Crystal  Case  Theory  Remark  Result
layer of (100)-oriented o-Hf₀.₅Zr₀.₅O₂ with an amorphous SiO₂ underlayer  O atom (bonded to 2 Zr at 2.04 to 2.25 Å and 2 Hf at 2.24 to 2.28 Å; 2.3 Å from the defect's centre; 2.4 Å into the orthorhombic Hf0.5Zr0.5O2 from the interface) at an O vacancy (charge 0; 3.0 Å into the orthorhombic Hf0.5Zr0.5O2 from the interface) in a stack  HSE06 ΔSCF  atoms' shifts narrowly missed their lab check; one small model of the interface; the alloy is an ordered stand-in  core-level O 1s binding-energy shift (relative to the mean line inside the orthorhombic Hf0.5Zr0.5O2 without the defect) 0.22 eV
amorphous gallium-zinc oxide (1:5 Ga:Zn)  O atom (of a hydroxyl; neighbours Ga at 1.93 Å (which has 4 O), Zn at 2.12 Å (4 O), Zn at 2.37 Å (3 O); H at 0.979 Å; 0.98 Å from the defect) at interstitial H (charge -1; as a hydroxyl; nearest metals Zn at 2.3 Å, Zn at 2.4 Å, Ga at 2.5 Å, Zn at 2.5 Å and Zn at 2.6 Å)  LAK ΔSCF on r²SCAN geometries  a learned potential made the glass; it may ionize in a larger cell; metals trap two of the electrons, and in HSE06 such forms are almost never as stable as charge +1; includes a lasting rearrangement of the glass; without the cell's charged background, about 0.2 eV higher per unit of positive charge  O 1s BE shift vs. mean O BE of the defect-free film 1.49 eV
clean (100) surface of germanium with p(2×2) ordering of buckled dimers  O atom (bonded to C, and to Ge of the surface) of intact adsorbed acetic acid, 0.78 nm⁻² coverage  PBEsol ΔSCF on r²SCAN+rVV10 geometries  not checked against measurements; less sure, as electrons probably drifted into a level that the hole pulls down  O 1s binding energy shift relative to O bonded to C in gas-phase AcOH -0.21 eV
HfSiO4 on Si(001)  O atom (bonded to 2 Si at 1.64 to 1.66 Å with an angle of 141°; 4.2 Å from the defect's centre; 0.1 Å into the Si from the interface) at a Si dangling bond (backed by three Si) (charge -1; 0.3 Å into the Si from the interface) in a stack  HSE06 ΔSCF  atoms' shifts narrowly missed their lab check; one small model of the interface  defect-induced shift in the O 1s binding energy of the same atom -0.34 eV
stack of HfO₂ (monoclinic, (010) orientation) between TiN(001) electrodes with its oxygen content raised by 3.7 atoms/nm²  added O atom (bonded to 2 Hf at 2.03 to 2.17 Å and 2 Ti at 2.07 to 2.51 Å; 2.0 Å into the monoclinic HfO2(010) from the electrode's outer plane) at interstitial O (2.0 Å into the monoclinic HfO2(010) from the electrode's outer plane) in a stack  r²SCAN ΔSCF  atoms' shifts narrowly missed their lab check; one small model of the interface; includes a wider rearrangement of the stack; the shift's zero is unsure by a few tenths of an eV  oxygen 1s core-electron binding energy relative to its average between 3 and 5.5 Å from the metal in defect-free monoclinic HfO₂(010) -0.71 eV
non-crystalline In–Ga–Zn oxide with [In]:[Ga]:[Zn] = 3:1:2  O atom (neighbours Ga at 1.84 Å (which has 4 O), Ga at 1.87 Å (4 O), Ga at 2.04 Å (5 O); H at 2.11 Å; 2.11 Å from the defect) at interstitial H (charge -1; as H on metal; nearest metals In at 1.7 Å, Ga at 1.9 Å, Zn at 2.9 Å, Ga at 3.0 Å and Ga at 3.2 Å)  HSE06 ΔSCF on r²SCAN geometries  not checked against measurements; a learned potential made the glass; usually not the lowest form at this charge; without the cell's charged background, about 0.2 eV higher per unit of positive charge  O 1s BE shift vs. mean O BE of the defect-free film -0.08 eV
amorphous In-Ga-Zn oxide (In:Ga:Zn = 4:2:3)  O atom (neighbours Ga at 1.83 Å (which has 4 O), Zn at 2.11 Å (5 O), In at 2.18 Å (5 O), In at 2.32 Å (5 O); 3.04 Å from the defect) at an O vacancy holding one H (charge -1; as H on metal; the missing O was bonded to 2 In and 1 Zn; nearest metals In at 1.7 Å, In at 2.1 Å, Zn at 2.1 Å, In at 3.4 Å and In at 3.5 Å)  HSE06 ΔSCF on r²SCAN geometries  not checked against measurements; a learned potential made the glass; metals trap two of the electrons, and in HSE06 such forms are almost never as stable as charge +1; without the cell's charged background, about 0.2 eV higher per unit of positive charge  O 1s BE shift vs. mean O BE of the defect-free film -0.23 eV
bare Ru(0001)  O atom (bonded to H and C, and to Ru of the surface; donating an H bond to O) of intact adsorbed acetylacetone (enol), coverage 0.99 per nm²  RPBE ΔSCF on r²SCAN+rVV10 geometries  not checked against measurements  core-level O 1s binding-energy shift (relative to O bonded to H and C in gaseous Hacac, after adding the adsorbate-free surface's work function) -1.09 eV
1L WS₂ covered by amorphous HfO₂  O atom (bonded to 1 H at 0.96 Å and 2 Hf at 2.12 to 2.18 Å; 1.2 Å into the amorphous HfO2 from the interface) in a stack  r²SCAN ΔSCF on HSE06+D3(BJ) geometries  atoms' shifts narrowly missed their lab check; one small model of the interface  O 1s core-level shift with respect to the mean binding energy in the a-HfO₂ interior 1.58 eV
a-InGaZnO₄ obtained at a quenching rate of 270 K ps⁻¹  O atom (of a hydroxyl; neighbours Ga at 1.86 Å (which has 4 O), In at 2.20 Å (5 O); H at 0.967 Å; 0.97 Å from the defect) at interstitial H (charge -1; as a hydroxyl; nearest metals Ga at 2.5 Å, In at 2.7 Å, Zn at 3.0 Å, In at 3.4 Å and In at 3.5 Å)  r²SCAN ΔSCF  a learned potential made the glass; it may ionize in a larger cell; metals trap two of the electrons, and in HSE06 such forms are almost never as stable as charge +1; without the cell's charged background, about 0.2 eV higher per unit of positive charge  O 1s BE shift vs. mean O BE of the defect-free film 2.09 eV
amorphous Y2O3 on amorphous SiO2  O atom (bonded to 2 Si at 1.63 to 1.71 Å and 1 Y at 2.41 Å; 1.2 Å into the amorphous SiO2 from the interface) in a stack  HSE06 ΔSCF  atoms' shifts narrowly missed their lab check; one small model of the interface; includes this model's interface dipole  O 1s core-level shift with respect to the mean binding energy in the a-Y₂O₃ interior 3.03 eV
monoclinic ZrO₂  Ba replacing Zr (Ba(Zr)), charge -2, atom: O with 2 Zr at 1.94 to 2.07 Å and 1 Ba at 2.42 Å, 2.4 Å from the defect  PBEsol ΔSCF on r²SCAN geometries  such values missed their lab check; HSE06 may give another structure  O 1s XPS chemical shift vs. the equivalent site in the defect-free crystal -0.86 eV; ΔEB(O 1s) relative to the perfect-crystal O site average -1.08 eV
amorphous In-Ga-Zn oxide (In:Ga:Zn = 2:1:1)  O atom (neighbours Ga at 1.87 Å (which has 4 O), Ga at 1.92 Å (4 O), In at 2.15 Å (6 O)), defect-free, quenched sample 7  r²SCAN ΔSCF  not checked against measurements; a learned potential made the glass  O 1s BE shift vs. mean O BE of the defect-free film 0.35 eV
clean (100) facet of the cubic polymorph of TaN (distorted structure)  O atom (bonded to C, and to Ta of the surface; O-C 1.28 Å, O-surface Ta 2.10 Å; one of 2 alike) of intact adsorbed Mo(CO)6, 0.65 nm⁻² coverage  r²SCAN ΔSCF on r²SCAN+rVV10 geometries  not checked against measurements; the thin slab distorts; the surface is metastable, as it has a lower form; the slab is probably too thin, so it may be 0.4 eV off  shift in oxygen 1s binding energy, referred to the vacuum level by adding the adsorbate-free surface's work function, from that of oxygen bonded to carbon in molybdenum hexacarbonyl vapor -4.88 eV; initial-state part of the O 1s shift (relative to O bonded to C in gaseous hexacarbonylmolybdenum, after adding the adsorbate-free surface's work function) -2.17 eV; final-state (screening) part of the O 1s shift (relative to O bonded to C in gaseous hexacarbonylmolybdenum, after adding the adsorbate-free surface's work function) -2.71 eV
amorphous In-Ga-Zn oxide (In:Ga:Zn = 3:1:1)  O atom (neighbours Ga at 1.95 Å (which has 4 O), In at 2.15 Å (5 O), In at 2.18 Å (5 O), In at 2.25 Å (6 O)), defect-free, quenched sample 4  r²SCAN ΔSCF  not checked against measurements; a learned potential made the glass  O 1s BE shift vs. mean O BE of the defect-free film 0.71 eV
all-amorphous ZrO₂-on-Al₂O₃ stack  O atom (bonded to 3 Al at 1.75 to 1.98 Å; 4.5 Å from the defect's centre; 1.9 Å into the amorphous Al2O3 from the interface) at an O vacancy (charge 0; 0.6 Å into the amorphous ZrO2 from the interface) in a stack  PBEsol ΔSCF on HSE06 geometries  atoms' shifts narrowly missed their lab check; one small model of the interface; includes this model's interface dipole  core-level shift (CLS) of O 1s from its mean binding energy inside the pristine (defect-free) amorphous ZrO₂ 0.92 eV; initial-state contribution to the O 1s core-level shift relative to the mean line position inside defect-free amorphous ZrO₂ -0.13 eV; O 1s CLS, screening part (ref. mean line inside defect-free a-ZrO₂) 1.05 eV